According to rev-vdW-DF2, the SiHOC(CH3)(CHC(CH3)(O)) surface species on (011)-oriented, Si-terminated IrSi (axes chosen so that b < a < c) has a smallest bond length between O of the adsorbate and Si of the surface of 1.69 Å, a smallest bond length between C of the adsorbate and Si of the surface of 1.96 Å, a smallest bond length between Si of the adsorbate and Ir of the surface of 2.33 Å, a longest C-C bond length in the adsorbate of 1.52 Å, a longest C-O bond length in the adsorbate of 1.45 Å and an O–Si bond distance in the adsorbate of 1.65 Å.
According to rev-vdW-DF2, SiOC(CH3)(CHC(CH3)(O)) adsorbed on Si-terminated CoSi2(111) has a smallest bond length between O of the adsorbate and Si of the surface of 1.81 Å, a shortest silicon-silicon bond from adsorbate to surface of 2.42 Å, a smallest bond length between Si of the adsorbate and Co of the surface of 2.43 Å, a longest C-C bond length in the adsorbate of 1.49 Å, a longest C-O bond length in the adsorbate of 1.33 Å and an O–Si bond distance in the adsorbate of 1.72 Å.
According to rev-vdW-DF2, Ni/Si-terminated NiSi(111) with adsorbed CH3OH has a smallest bond length between O of the adsorbate and Si of the surface of 1.92 Å, a longest C-H bond length in the adsorbate of 1.10 Å, a C–O bond distance in the adsorbate of 1.47 Å and an O–H bond distance in the adsorbate of 0.99 Å.
At the rev-vdW-DF2 level, OH on Si-terminated tetragonal WSi2(112) shows a smallest bond length between O of the adsorbate and Si of the surface of 1.67 Å and an O–H bond distance in the adsorbate of 0.97 Å.